Simulation summary

crystal, space group, functional, result
monoclinic NH4Cu2F5·NH3, Cc, r2SCAN+rVV10, crystallographic density Dx 2.97 g/cm3; formation energy with respect to competing phases 78 meV per atom; atomization energy per atom 3.54 eV per atom
trigonal Mo2Hf4La, P3, r²SCAN, crystallographic density Dx 11.21 g/cm3; formation energy with respect to competing phases 69 meV per atom; atomization energy per atom 5.81 eV per atom; total density of states (TDOS) at EF 0.81 per eV per atom
BaCaBe4P4, Cmmm, r²SCAN, crystallographic density Dx 3.30 g/cm3; formation energy with respect to competing phases 52 meV per atom; atomization energy per atom 4.09 eV per atom
monoclinic RhFe3O6, Cm, r2SCAN+U, crystallographic density Dx 5.43 g/cm3; formation energy with respect to competing phases 48 meV per atom
monoclinic ThCaSrTe4, P2/m, r2SCAN+rVV10, crystallographic density Dx 5.35 g/cm3; atomization energy per atom 4.63 eV per atom
Y2Ni2S5, Pnma, r2SCAN+rVV10, crystallographic density Dx 4.72 g/cm3; formation energy with respect to competing phases 76 meV per atom; atomization energy per atom 5.26 eV per atom
rhombohedral AlCu3O6, R-3m, r²SCAN, crystallographic density Dx 4.00 g/cm3; formation energy with respect to competing phases 147 meV per atom; atomization energy per atom 4.38 eV per atom
orthorhombic SnSrCs2I6, Pmn21, r²SCAN, crystallographic density Dx 4.37 g/cm3; formation energy with respect to competing phases -1 meV per atom; atomization energy per atom 2.89 eV per atom
monoclinic Pd4Nb3C3, P21/m, r²SCAN, crystallographic density Dx 9.29 g/cm3; formation energy with respect to competing phases 227 meV per atom; atomization energy per atom 6.08 eV per atom; total density of states (TDOS) at EF 0.50 per eV per atom
trigonal Ni3CoGe2, P-3m1, r²SCAN, crystallographic density Dx 9.09 g/cm3; formation energy with respect to competing phases 61 meV per atom; atomization energy per atom 4.57 eV per atom; total density of states (TDOS) at EF 0.45 per eV per atom
orthorhombic GeSeS3, Cmcm, r2SCAN+rVV10, crystallographic density Dx 3.15 g/cm3; formation energy with respect to competing phases 83 meV per atom; atomization energy per atom 3.36 eV per atom
monoclinic CrScFeYN4, C2/m, r²SCAN, crystallographic density Dx 5.63 g/cm3; formation energy with respect to competing phases 60 meV per atom; atomization energy per atom 5.67 eV per atom